Compound  Symmetry  Case  Theory  Result
trigonal Cr$_2$NaK$_3$Cl$_9$  No. 164  -  r2SCAN+U+rVV10  electron effective mass 0.98 m_e
cubic PaBiCs$_2$O$_6$  No. 225  -  DFT-r2SCAN  distance to the next valence band 0.00 eV
tetragonal ReK$_3$ClF$_6$  No. 127  -  DFT-r2SCAN  sizes of spin moments (with spin-orbit coupling, Re) 1.44 μB; net spin moment (with spin-orbit coupling) 2.95 μB per formula unit
CrNbVO6  P42nm  -  r2SCAN+U  Curie temperature 111 K; mean field temperature 167 K; Curie Weiss temperature 94 K; magnon bandwidth 121 meV; spin wave stiffness 77 meV Å²; exchange stiffness 1.3 pJ/m
hexagonal GaSc$_6$Te$_2$  No. 189  -  DFT-r2SCAN  volume 23 Å³/atom
monoclinic PdCuF$_4$  No. 7  -  DFT-r2SCAN  formation energy -1.6 eV/atom
tetragonal Ti$_6$CON  No. 102  -  DFT-r2SCAN  mean interband ε2 from 800 to 2500 nm 27
monoclinic Pm$_2$PrLi$_3$Se$_6$  No. 12  -  DFT-r2SCAN  formation energy -1.9 eV/atom
orthorhombic Al$_2$Cu$_2$Ca$_3$  No. 57  -  DFT-r2SCAN  calculated band gap 0.0 eV
monoclinic Zr$_2$Sc$_6$N  No. 15  -  DFT-r2SCAN  volume 22 Å³/atom
hexagonal Pt$_3$PdCaB  No. 191  -  DFT-r2SCAN  electrons per atom (filled shells, Pd 4d) 9.5; band centre from the Fermi level (filled shells, Pd 4d) -2.26 eV; electrons per atom (filled shells, Pt 5d) 9.0; band centre from the Fermi level (filled shells, Pt 5d) -3.60 eV; electrons per atom (filled shells, B 2p) 2.5; band centre from the Fermi level (filled shells, B 2p) -5.40 eV
tetragonal AgPd$_2$Ca$_5$  No. 140  -  DFT-r2SCAN  volume 27 Å³/atom
tetragonal ZnIr$_2$Mg$_2$  No. 127  -  DFT-r2SCAN  site moments (Ir) 0.25 μB
Rb3KCu2P2  Pm  -  r2SCAN+rVV10  hole mass (at 9° from the normal to the bc plane) 2.7 m_e; hole mass (along b) 3.1 m_e; hole mass (at 9° from c) 4.5 m_e
trigonal TaPaCdO$_6$  No. 163  -  DFT-r2SCAN  electron mass (in the ab plane) 17 m_e; electron mass (along c) 20 m_e
PdAuTe4  C2/m  -  r2SCAN+rVV10  width of hyperbolic range 0.00 eV; mean interband ε2 from 800 to 2500 nm 67
Cu2Br13  P-1  -  r2SCAN+rVV10  formation energy -0.1 eV/atom
CrFe2Ni6  Fmmm  -  DFT-r2SCAN  bulk modulus 189 GPa
Ru2Rh5Pt2  P-1  99Ru Mössbauer spectrum  DFT-r2SCAN  isomer shift against Ru metal (Ru) -0.13 mm/s; quadrupole coupling (Ru) 0.12 mm/s; field gradient Vzz (Ru) 1.49 ×10²¹ V/m²; field gradient's asymmetry (Ru) 0.68
trigonal Ga$_2$Ir$_2$MgSc  No. 164  -  DFT-r2SCAN  resistivity times mean free path along worst axis 32.1 ×10⁻¹⁶ Ω m²
tetragonal Zn$_2$TiY  No. 123  -  DFT-r2SCAN  absorption of a small sphere in water (400 to 700 nm) 16 μm²/μm³; absorption of a small sphere in water (700 to 1350 nm) 5.5 μm²/μm³
monoclinic BiNaCs$_2$Br$_6$  No. 14  -  r2SCAN shifted to the HSE06 gap+SOC  onset of direct absorption at 1 per μm 3.22 eV; calculated onset above band gap 0.09 eV; onset of direct absorption at 10 per μm 3.33 eV; direct absorption at 589 nm 0.00 per μm; efficiency of an ideal solar cell 0.5 μm thick by direct absorption 2.8 %
Sr2MnPdO6  R-3m  -  r2SCAN+U  energy above hull 58 meV/atom; density 5.80 g/cm³
C16H16ClNO3  P21  -  r2SCAN+rVV10  field gradient Vzz (N) -9.16 ×10²¹ V/m²; field gradient's asymmetry (N) 0.18; quadrupole coupling size (N) 4.53 MHz; highest NQR line (N) 3.60 MHz; field gradient Vzz (Cl) 34.4 ×10²¹ V/m²; field gradient's asymmetry (Cl) 0.13
tetragonal IrRh$_9$V$_2$  No. 123  -  DFT-r2SCAN  unscreened plasma energy of free electrons 4.89 eV; least unscreened plasma energy over polarisations 4.20 eV; lowest plasmon 9.31 eV; plasmonic quality −ε1/ε2 at 633 nm 0.43; sunlight absorbed by an opaque piece 23 %; daylight through a 10 nm film 7 %
monoclinic C$_6$H$_4$BF$_3$O$_2$  No. 14  -  r2SCAN+rVV10  energy above hull 353 meV/atom; cohesive energy 5.25 eV/atom; density 1.92 g/cm³
SrMg2Pt3  P6/mmm  -  DFT-r2SCAN  nearest neighbours (Mg–Pt) 2.64 Å; nearest neighbours (Sr–Mg) 3.30 Å
orthorhombic SnSrOTe  No. 62  -  DFT-r2SCAN  r2SCAN gap without the coupling 1.31 eV
triclinic C$_{13}$H$_{17}$BO$_3$  No. 2  -  r2SCAN+rVV10  field gradient Vzz (B) 2.91 ×10²¹ V/m²; field gradient's asymmetry (B) 0.53; quadrupole coupling size (B) 2.85 MHz; highest NQR line (B) 1.49 MHz
orthorhombic C$_7$H$_7$N$_3$  No. 29  -  r2SCAN+rVV10  electron mass (along a) 0.94 m_e; electron mass (along b) 2.5 m_e; electron mass (along c) 4.1 m_e
tetragonal Pt$_3$MnCa$_2$Ge$_4$  No. 115  -  DFT-r2SCAN  states at Fermi level with spin-orbit coupling 0.41 per eV per atom
tetragonal Ga$_4$AgCu  No. 123  -  DFT-r2SCAN  absorption of a small sphere in water (400 to 700 nm) 7.5 μm²/μm³; absorption of a small sphere in water (700 to 1350 nm) 2.9 μm²/μm³